Calculated properties

Within r2SCAN, Al₂Co₃Cu [P4/mmm] (remark: doubtful: it relaxed to a cell whose proportions differ from the given one's by over 8%) is found to have a ΔEf of -0.2 eV/atom. VHf3S4Te4 [P3m1] was studied in HSE06 (remark: doubtful: it includes the strain energy of another functional's geometry), where its ΔEf equals -1.2 eV/atom. Within HSE06, Rh₂SrSiGe [Fmm2] (Fmm2 ordering) (remark: doubtful: it includes the strain energy of another functional's geometry) is found to have a ΔEf of -1.0 eV/atom. La3Cu2Cd4 [C2/m] was studied in r2SCAN+SOC (remark: doubtful: it includes the strain energy of another functional's geometry), where its ΔEf equals -0.3 eV/atom. PtU₂C₂ [I4/mmm] was studied in MACE-MPA-0 (machine-learned potential), where its ΔEf equals -0.4 eV/atom. Within r2SCAN, InGaMgO4 [R3m] is found to have a ΔEf of -2.3 eV/atom. Within r2SCAN, In₄AuAg [Ama2] is found to have a ΔEf of -0.1 eV/atom. AgAuSi₄P₄ [P2/c] was studied in PBEsol, where its ΔEf equals 0.1 eV/atom. Within r2SCAN, Ni₅Co [P6̄2m] is found to have a ΔEf of 0.0 eV/atom. Within r2SCAN, MgCu₆Ge [Cmmm] (Cmmm ordering) is found to have a ΔEf of 0.0 eV/atom. Within HSE06, PtMo₃S₄Te₄ [R3m] (remark: doubtful: it includes the strain energy of another functional's geometry) is found to have a ΔEf of -0.5 eV/atom. Within HSE06, BaSb₄O₆ [P4/mmm] (remark: doubtful: it includes the strain energy of another functional's geometry) is found to have a ΔEf of -1.2 eV/atom. IrLaGe₂ [Cmcm] was studied in HSE06, where its ΔEf equals -0.9 eV/atom. Within LAK, LiMgPtSb [F-43m] is found to have a ΔEf of -0.6 eV/atom. MoCu8 [I4/mmm] was studied in r2SCAN, where its ΔEf equals 0.2 eV/atom. Within SevenNet-l3i5 (machine-learned potential), Fe8Co4GaGe3 [P-43m] is found to have a ΔEf of -0.2 eV/atom. Within HSE06, LaPt2Zn2 [I4/mmm] is found to have a ΔEf of -0.9 eV/atom. Si₇C₃ [Cm] was studied in PBEsol, where its ΔEf equals 0.3 eV/atom. OsCdBr₆ [R3̄] was studied in r2SCAN, where its ΔEf equals -0.6 eV/atom. AlAu₂Ti [P4/mmm] was studied in SevenNet-l3i5 (machine-learned potential) (remark: doubtful: it relaxed to a cell whose proportions differ from the given one's by over 8%), where its ΔEf equals -0.4 eV/atom. SnAu₃ [I4/mmm] was studied in MACE-MPA-0 (machine-learned potential), where its ΔEf equals -0.1 eV/atom. Within HSE06, SnY₄PTe₂ [Imma] (ordering with C2/m symmetry, 46% of pairs unlike) (remark: doubtful: it includes the strain energy of another functional's geometry) is found to have a ΔEf of -1.5 eV/atom. Within r2SCAN+SOC, IrZrSi [P6̄2m] is found to have a ΔEf of -1.2 eV/atom. Within PET-OMat-S (machine-learned potential), ordered Zn₀.₂₅Hg₀.₇₅S₀.₅Se₀.₅ [Fmm2] is found to have a ΔEf of -0.3 eV/atom.